At the r2SCAN with HSE06 band edges level, O-site C in monoclinic RbTaO3 (most favourable growth environment for this defect, position 4i, (x, y, z) = (0.12, 0, 0.45)) shows a formation energy with Fermi level at valence band top (charge +4) of -6.17 eV, a formation energy with Fermi level at valence band top (charge +3) of -4.32 eV, a formation energy with Fermi level at valence band top (charge +2) of -1.47 eV, a formation energy with Fermi level at valence band top (charge +1) of 1.39 eV, a formation energy with Fermi level at valence band top (charge -1) of 7.70 eV and a formation energy with Fermi level at valence band top (charge -2) of 10.54 eV.
At the r2SCAN+rVV10 level, a BaAs2(010) slab (Pc) (top layer a half layer of Ba, then 2 As, Ba and As, from the bulk band edges) shows an ionization energy of 3.1 eV.
According to r2SCAN with HSE06 band edges, O-site Cl in orthopyroxene MgGeO3 (8c site (0.03, 0.69, 0.49)) has a unpaired electrons (charge +1) of 0.00, a unpaired electrons (charge 0) of 1 and a unpaired electrons (charge -1) of 0.00.
At the DFT-r2SCAN level, a Gd11Y5O24(110) slab (C2) (top layer YO3, then 2 Gd, from the bulk band edges) shows an electron affinity of 0.7 eV.
At the r2SCAN with HSE06 band edges level, a H interstitial in Ca2PtSnO6 (P21/c) shows an emission width at 300 K (hole capture at charge 0) of 0.59 eV.
According to DFT-r2SCAN, a dilute solid solution of copper in Ti8AlC4 (I4/m) (remark: it replaces Al; with a chemical potential of -0.95 eV for the replaced atom) has a heat of solution from its element of 0.46 eV.
At the DFT-HSE06 level, a Be-site vacancy in wurtzite BeO (P63mc) shows a zero phonon line (electron capture at charge -1) of 7.21 eV, a relaxation energy (electron capture at charge -1) of 1.23 eV, a mean phonon energy (electron capture at charge -1) of 111 meV, a lower bound on the Huang Rhys factor (electron capture at charge -1) of 11.1, a classical barrier to nonradiative capture (electron capture at charge -1) of 7.23 eV and an emission peak if radiative (electron capture at charge -1) of 5.97 eV.
At the r2SCAN with HSE06 band edges level, Ga-site Al in RuGa2 (Fddd) (under the most favorable growth conditions for the defect) shows a formation energy with Fermi level in mid gap of 0.00 eV.
At the DFT-HSE06 level, a LaSi2P6(110) slab (Cmc21) (top layer P, then 2 P, from the bulk band edges) shows an ionization energy of 5.3 eV.
At the DFT-r2SCAN level, a LaNi2Al5(011) slab (Immm) (top layer a half layer of La, then Al) shows a tensile surface stress averaged over directions of 1.4 N/m.
According to r2SCAN with HSE06 band edges, Li on Cd's site in CsRb2CdH5 (I4/mcm) (in equilibrium with the phases into which the crystal would decompose) (remark: further charges may be stable) has a formation energy with Fermi level in mid gap of 0.95 eV.
According to DFT-r2SCAN, a EuRhGe3(101) slab (I4mm) (top layer a half layer of Eu, then Ge) has a mean surface energy of 1.13 J/m² and a mean tensile surface stress averaged over directions of 1.4 N/m.
According to DFT-HSE06, As_i diffusion in wurtzite GaN (3+ charge state) (remark: this method missed its lab check) has a migration barrier (within the (0 0 1) plane) of 1.20 eV.
According to DFT-r2SCAN, the (100) surface of BaP8 (P-1) (ending in P over P, from the bulk band edges) has an electron affinity of 3.7 eV.
According to DFT-r2SCAN, a BaZrSi2O7(010) slab (P21/c) (top layer Zr, then Ba, from the bulk band edges) has an ionization energy of 5.3 eV.
According to DFT-HSE06, a Gd2Ti2O7(100) slab (Cmc21) (top layer Gd2Ti2O7, then Gd2Ti2O7, from the bulk band edges) has an ionization energy of 6.3 eV.
At the DFT-r2SCAN level, a GdRh3B2(11-21) slab (P6/mmm) (top layer Rh, then GdRh2B2) shows a work function of 4.1 eV.
At the DFT-HSE06 level, As on Si's site next to Ga on Si's site in alpha-quartz SiO2 (P3221) shows a binding energy (positive if they attract) (As_Si(+1) + Ga_Si(0) → As_Si–Ga_Si(+1)) of 0.48 eV, a binding energy (positive if they attract) (As_Si(+1) + Ga_Si(-1) → As_Si–Ga_Si(0)) of 1.38 eV and a binding energy (positive if they attract) (As_Si(-1) + Ga_Si(-1) → As_Si–Ga_Si(-2)) of -0.84 eV.
At the r2SCAN with HSE06 band edges level, a Ta-site vacancy in M-YTaO4 (under the most favorable growth conditions for the defect) (remark: further charges may be stable) shows a formation energy with Fermi level in mid gap of 3.56 eV.
At the DFT-HSE06 level, an InAlVF6(11-20) slab (P312) (top layer F, then F, from the bulk band edges) shows an ionization energy of 5.1 eV.
At the DFT-r2SCAN level, a K2MoO4(100) slab (C2/m) (top layer K, then O, 2 O, K and MoO) shows a surface energy of 0.3 J/m2.
According to DFT-r2SCAN, a CdSnGeAsP(010) slab (P1) (top layer Ge, then SnP and, on the other side, top layer Cd, then As) has a mean surface energy of 0.68 J/m² and a mean tensile surface stress averaged over directions of -0.1 N/m.
At the r2SCAN with HSE06 band edges level, Mg-site Li in olivine-type Mg2SiS4 (4c site (0.23, 0.25, 0.49)) shows a unpaired electrons (charge +1) of 0.00, a unpaired electrons (charge 0) of 1 and a unpaired electrons (charge -1) of 0.00.
According to r2SCAN with HSE06 band edges, an O-on-F antisite defect in SbO2F (Cc) (remark: further charges may be stable) has a transition level above valence band (0/-1) of 1.53 eV and a transition level below conduction band (0/-1) of 1.70 eV.
At the DFT-r2SCAN level, a ZrCuGe2(001) slab (P4/nmm) (top layer a half layer of Ge, then Zr) shows a tensile surface stress averaged over directions of 0.1 N/m.
According to DFT-r2SCAN, the (001) surface of Sc2RuAg3 (P4/mmm) (ending in Ag over Ag and Sc and, on the other side, ending in Ag over Sc) has a mean surface energy of 1.07 J/m² and a mean tensile surface stress averaged over directions of 1.5 N/m.
At the DFT-HSE06 level, the (210) surface of Ga4SbAs3 (P-43m) (ending in half a plane of Ga over Ga and 2 As, from the bulk band edges) shows an ionization energy of 5.0 eV.
According to r2SCAN+rVV10, a neutral As-site vacancy in BaAgAs (P63/mmc) (arsenic chemical potential at its upper limit) (remark: ends as Ag on As's site beside a vacancy of Ag) has a unrelaxed formation energy of 3.85 eV and a change of net moment of 0.8 μB.
At the DFT-r2SCAN level, a randomly mixed alloy of Ga0.9Sc0.1TaO4 (P2/c) shows a formation energy of -2.8 eV/atom.
At the r2SCAN+rVV10 level, a 1T-NbTe2(0001) slab (top layer Te, then Nb) shows a cleavage energy of 24.5 meV/Å² and a tensile surface stress averaged over directions of 0.3 N/m.
At the r2SCAN+rVV10 with HSE06 band edges level, a Br-site vacancy in InBr3 (R-3) shows a zero phonon line (hole capture at charge -1) of 2.63 eV, a relaxation energy (hole capture at charge -1) of 0.99 eV, a mean phonon energy (hole capture at charge -1) of 15 meV, a lower bound on the Huang Rhys factor (hole capture at charge -1) of 64.7, a classical barrier to nonradiative capture (hole capture at charge -1) of 0.69 eV and an emission peak if radiative (hole capture at charge -1) of 1.64 eV.
According to DFT-HSE06, a CdC12N2H10Br2(01-1) slab (P-1) (top layer H, then Br, from the bulk band edges) has an ionization energy of 6.3 eV.